Simulation summary

compound, space group, functional, energy of formation [eV/atom], lab value
TaBa2O4, #139, SevenNet-0 (machine-learned potential), -2.8, -
AlPt, #156, OFR2, -0.6, AlPt (P213): formation enthalpy -47.95 kcal/mol (298 K)
CsRbKSb, F-43m, PBEsol+D3, -0.4, -
Zn3Pb2STe4, #160, DFT-LDA, -0.3, -